Compound  Symmetry  Case  Functional  Remark  Result
orthorhombic ordered Mg1.5Zn0.5Au  Cmmm  -3% uniaxial strain along [010], other dimensions held  PBEsol  -  total energy per atom referenced to zero strain 7.359 meV per atom; σ (uniaxial, tension positive) -4.543 GPa
y-Y2Si2O7  -  -2% biaxial strain in the (001) plane  PET-OMat-S+D3(BJ) (machine-learned potential)  -  total energy per atom referenced to zero strain 7.470 meV per atom; mean in-plane stress (negative in compression) -4.742 GPa
hexagonal close-packed Ni  -  +3% uniaxial strain along [0001], other dimensions held  PET-OMat-S (machine-learned potential)  -  total energy per atom referenced to zero strain 10.35 meV per atom; σ (uniaxial, tension positive) 9.829 GPa
Mn3Fe2Co2  R3m  +0.5% biaxial strain in the (0001) plane  SevenNet-0 (machine-learned potential)  -  total energy per atom referenced to zero strain 0.737 meV per atom; mean in-plane stress (negative in compression) 2.171 GPa
tetragonal RhNiCu3Al5  P4mm  +1% biaxial strain in the (100) plane  r2SCAN  doubtful  total energy per atom referenced to zero strain 1.193 meV per atom
Fr2AsOF5  I4mm  -2.4% uniaxial strain along [110]  PBEsol  -  total energy per atom referenced to zero strain 0.818 meV per atom; σ (uniaxial, tension positive) -0.425 GPa
rhombohedral ordered Hf0.75Ti0.25Fe2  R3m  -0.75% biaxial strain in the (10-10) plane  PET-OMat-S (machine-learned potential)  -  total energy per atom referenced to zero strain 1.106 meV per atom; mean in-plane stress (negative in compression) -1.703 GPa
GeSiO4  Fdd2  +3% uniaxial strain along [001], other dimensions held  rigid-ion Morse (force field)  -  total energy per atom referenced to zero strain 6.461 meV per atom; σ (uniaxial, tension positive) 4.476 GPa
monoclinic C10H8N2  P2_1/c  +2% uniaxial strain along [001]  r2SCAN+D3(BJ)  -  total energy per atom referenced to zero strain 0.086 meV per atom; σ (uniaxial, tension positive) 0.171 GPa
InGa3Sb2As2  P3m1  +2.4% uniaxial strain along [1-100]  r2SCAN  -  total energy per atom referenced to zero strain 3.781 meV per atom; σ (uniaxial, tension positive) 1.942 GPa
In2SnS  I-42d  +4.5% biaxial strain in the (001) plane  GAM  -  total energy per atom referenced to zero strain 15.69 meV per atom; mean in-plane stress (negative in compression) 1.546 GPa
tetragonal MnFe3Ni12  P4/mmm  -0.5% uniaxial strain along [110]  MEAM (force field)  -  total energy per atom referenced to zero strain 0.213 meV per atom; σ (uniaxial, tension positive) -1.224 GPa
hexagonal Ba2CuAgSb2  P-6m2  -2% uniaxial strain along [11-20]  PET-MAD-S 1.6 (machine-learned potential)  -  total energy per atom referenced to zero strain 3.115 meV per atom; σ (uniaxial, tension positive) -1.659 GPa
tetragonal Pt4Ni5  I4/mmm  -0.8% biaxial strain in the (001) plane  SevenNet-l3i5 (machine-learned potential)  -  total energy per atom referenced to zero strain 1.248 meV per atom; mean in-plane stress (negative in compression) -1.937 GPa
monoclinic FeCoPdNi  P2/m  +1% biaxial strain in the (001) plane  CHGNet 0.3.0 (machine-learned potential)  -  total energy per atom referenced to zero strain 1.771 meV per atom; mean in-plane stress (negative in compression) 2.239 GPa
orthorhombic RuIrO4  Cmmm  +1% uniaxial strain along [010]  PET-OMat-S (machine-learned potential)  -  total energy per atom referenced to zero strain 1.316 meV per atom; σ (uniaxial, tension positive) 3.874 GPa